Calculated properties

With HSE06 on r2SCAN+rVV10 geometries, we obtain for a free-standing (110) film of 6 cation layers cut from tetragonal (P42/nmc) HfO2 (indexed on a 3.6 × 3.6 × 5.2 Å cell, with 2 NH3 taken up on each face per 26 Å² cell) (remark: not checked against measurements; it may have no barrier to the lower form; sensitive to the arrangement of H; only metastable; the k-mesh can miss a band edge) an ionisation energy (mean of both faces) of 5.48 eV, an E_vac − E_CBM averaged over both faces of 0.68 eV and a calculated bandgap energy (counting any surface states) of 4.80 eV.
With RPBE//rev-vdW-DF2, we obtain for the surface reaction Mo(C6H6)2* → Mo(cyclo[CCHCHCHCHCH])(C6H6)* + H* on Mo(321) with a preadsorbed NH coverage of 10.8 per nm² (1.67 nm² of surface per periodic cell) (remark: an adsorbed state may be short-lived; it may split as it lands; the reactant is unbound in this method, so this means little) an Ea from the adsorbed reactant of 1.08 eV.
With DD-PBE0 on r2SCAN geometries, we obtain for Zr dissolved interstitially in amorphous silicon nitride SiN:H with 20% H (ensemble mean over amorphous models, lowest-energy site in each) (remark: not checked against measurements; the glass is a bond-switching model; the guest binds to a flaw of the glass in some cells) a charge-state transition level (+2/0) referenced to the VBM of 2.79 eV.
With rev-vdW-DF2, we obtain for an ordered monolayer of the carboxylic acid C12H25NO2 (R-COOH → RCOO* + ½ H2, R = 11-aminoundecyl) on clean rhodium (111) surface (areal density 5.36 nm⁻², 1-molecule supercell) (remark: this kind of calculation missed its lab check; such tilts were far too large) a θ_tilt of the chains (vs surface normal) of 4 deg.